transition-state theory on rev-vdW-DF2//r2SCAN+rVV10 gives the reaction MoO2Cl2 → MoO2Cl2* (between the inhibitors) at a full inhibitor layer of CF3C2H4SH (bound by CF3C2H4SH → C3H4SF3* + ½ H2; 5.9 per nm²) on bare Mo(110) surface (supercell area 1.54 nm², p_gas = 10 Pa) (remark: not checked against measurements; from a constrained structure, not a true saddle; its electronic state is in doubt; the inhibitors move aside, over an unknown barrier; the top may be a constrained point on the way into the layer; with estimated vibrations) a log10 k_fwd (k_fwd in s⁻¹, adsorbed reactant) at 400 °C of -13.9.
transition-state theory on HSE06-D3(BJ)//r2SCAN+rVV10 gives the reaction Ru(tmm)(CO)3 → Ru(tmm)(CO)2* + CO (Ru(tmm)(CO)3 = tricarbonyl(trimethylenemethane)ruthenium) at a full inhibitor layer of acetic acid (bound by AcOH + OH* → C2H3O2* + H2O; 4.1 per nm²), less one molecule per cell, on amorphous MoO₃ with 4.1 OH/nm² (model of the native oxide on Mo) (supercell area 1.46 nm², p_gas = 10 Pa) (remark: not checked against measurements; a structure isn't fully relaxed; from a constrained structure, not a true saddle; one patch of a glass that a learned potential made; the reference layer relaxed to a lower form; with estimated vibrations) a log10 k_fwd (k_fwd in s⁻¹, adsorbed reactant) at 250 °C of -3.2.
transition-state theory on rev-vdW-DF2//r2SCAN+rVV10 predicts that the reaction [C4H9S]* + Hf(OiPr)4 → OiPr* + [C4H9S]Hf(OiPr)3 (Hf(OiPr)4 = tetraisopropoxohafnium) at a full inhibitor layer of butanethiol (bound by BuSH → C4H9S* + ½ H2; 6.1 per nm²), less one molecule per cell, on bare Cu(111) (1.48 nm² cell, gas at 10 Pa) (remark: not checked against measurements; a higher saddle may lie on the way; a surface atom is drawn up, over an unknown barrier; an inhibitor lifts off the surface, over an unknown barrier; from a constrained structure, not a true saddle; the true top may be higher; with estimated vibrations) has a log10 k_fwd (k_fwd in s⁻¹, adsorbed reactant) at 250 °C of -13.9.
transition-state theory on rev-vdW-DF2//r2SCAN+rVV10 predicts that the reaction O-H* + HfCp(NMe2)3 → O-Hf(C5H5)(NMe2)2* + HNMe2 (HfCp(NMe2)3 = (cyclopentadienyl)tris(dimethylamido)hafnium) at a full inhibitor layer of 1-octanethiol (bound by OctSH + OH* → C8H17S* + H2O; 4.2 per nm²), less one molecule per cell, on a-HfO₂ (6.7 OH/nm²) (supercell area 1.19 nm², p_gas = 10 Pa) (remark: not checked against measurements; a surface atom is drawn up, over an unknown barrier; from a constrained structure, not a true saddle; one patch of a glass that a learned potential made; the top may be a constrained point on the way into the layer; with estimated vibrations) has a log10 k_fwd (k_fwd in s⁻¹, adsorbed reactant) at 250 °C of -13.7.
transition-state theory on optB88-vdW//r2SCAN+rVV10 gives the reaction MoOCl4 → MoCl4* + O* on Ru(0001) surface with a full monolayer of hydrogen adsorbed at fcc sites (supercell area 1.01 nm², p_gas = 10 Pa) (remark: r2SCAN+rVV10 missed its lab check on sticking probabilities; another reaction may be faster; crowded by its periodic images; the adsorbed molecule is an ion; with estimated vibrations) a log10 k_fwd (k_fwd in s⁻¹, adsorbed reactant) at 250 °C of -4.1.
transition-state theory on rev-vdW-DF2//r2SCAN+rVV10 predicts that the reaction MoO2Cl2 → MoO2Cl* + Cl* at a full inhibitor layer of butanethiol (bound by BuSH → C4H9S* + ½ H2; 7.0 per nm²), less one molecule per cell, on bare Rh(111) surface (supercell area 0.99 nm², p_gas = 10 Pa) (remark: not checked against measurements; its electronic state is in doubt; r2SCAN+rVV10's magnetism here may be an artefact; the reference layer relaxed to a lower form; with estimated vibrations) has a log10 k_fwd (k_fwd in s⁻¹, adsorbed reactant) at 400 °C of -1.5.
transition-state theory on optB88-vdW//r2SCAN+rVV10 predicts that the reaction AlCl3 → AlCl3* (between the inhibitors) at a full inhibitor layer of butanethiol (bound by BuSH → C4H9S* + ½ H2; 6.1 per nm²), less one molecule per cell, on bare W(110) surface (supercell area 1.48 nm², p_gas = 10 Pa) (remark: not checked against measurements; from a constrained structure, not a true saddle; the inhibitors move aside, over an unknown barrier; the reference layer relaxed to a lower form; the top may be a constrained point on the way into the layer; with estimated vibrations) has a log10 k_fwd (k_fwd in s⁻¹, adsorbed reactant) at 250 °C of 3.8.
transition-state theory on HSE06-D3(BJ)//r2SCAN+rVV10 predicts that the reaction O-H* + MoCl5 → O-MoCl4* + HCl at a full inhibitor layer of butanethiol (bound by BuSH + OH* → C4H9S* + H2O; 3.1 per nm²), less one molecule per cell, on a-Ta₂O₅ (4.7 OH/nm²) (supercell area 1.27 nm², p_gas = 10 Pa) (remark: not checked against measurements; from a constrained structure, not a true saddle; one patch of a glass that a learned potential made; the products lie above the transition state; the slab has a lower form; with estimated vibrations) has a log10 k_fwd (k_fwd in s⁻¹, adsorbed reactant) at 400 °C of 12.8.
transition-state theory on optB88-vdW//r2SCAN+rVV10 predicts that the reaction MoOCl4 → MoOCl4* (with its Mo=O added across a bond of the surface's Si, which opens) on Cl-terminated α-cristobalite SiO₂(101) (4.9 Cl/nm²) (supercell area 1.63 nm², p_gas = 10 Pa) (remark: r2SCAN+rVV10 missed its lab check on sticking probabilities; with estimated vibrations) has a log10 k_fwd (k_fwd in s⁻¹, adsorbed reactant) at 250 °C of -9.6.
transition-state theory on HSE06-D3(BJ)//r2SCAN+rVV10 gives the reaction Ru(tmm)(CO)3 → Ru(tmm)(CO)2* + CO (Ru(tmm)(CO)3 = tricarbonyl(trimethylenemethane)ruthenium) at a full inhibitor layer of aniline (bound by aniline + OH* → C6H6N* + H2O; 4.3 per nm²) on a-InGaZnO₄ (6.9 OH/nm²) (supercell area 1.16 nm², p_gas = 10 Pa) (remark: not checked against measurements; from a constrained structure, not a true saddle; its electronic state is in doubt; one patch of a glass that a learned potential made; the slab has a lower form; with estimated vibrations) a log10 k_fwd (k_fwd in s⁻¹, adsorbed reactant) at 250 °C of -35.0.
transition-state theory on optB88-vdW//r2SCAN+rVV10 gives the reaction [C2H5O]* + Ru(tmm)(CO)3 → [C2H5O]Ru(tmm)(CO)2* + CO (Ru(tmm)(CO)3 = tricarbonyl(trimethylenemethane)ruthenium) at a full inhibitor layer of ethanol (bound by EtOH + OH* → C2H5O* + H2O; 5.7 per nm²), less one molecule per cell, on model of the native oxide film on cobalt, wurtzite CoO(0001) with bridging OH at a surface density of 5.7 nm⁻² (supercell area 1.40 nm², p_gas = 10 Pa) (remark: not checked against measurements; from a constrained structure, not a true saddle; other bonds change too; this method nearly closes the oxide's gap; with estimated vibrations) a log10 k_fwd (k_fwd in s⁻¹, adsorbed reactant) at 250 °C of -17.5.
transition-state theory on rev-vdW-DF2//r2SCAN+rVV10 predicts that the reaction Ru(EtCp)2 → Ru(EtCp)* + EtCp* (Ru(EtCp)2 = bis(ethylcyclopentadienyl)ruthenium) at a full inhibitor layer of (dimethylamino)trimethylsilane (bound by SiMe3(NMe2) → SiC5H14N* + ½ H2; 1.9 per nm²) on bare Ir(111) (1.59 nm² cell, gas at 10 Pa) (remark: not checked against measurements; a higher saddle may lie on the way; from a constrained structure, not a true saddle; the inhibitors move aside, over an unknown barrier; the top may be a constrained point on the way into the layer; with estimated vibrations) has a log10 k_fwd (k_fwd in s⁻¹, adsorbed reactant) at 250 °C of -12.5.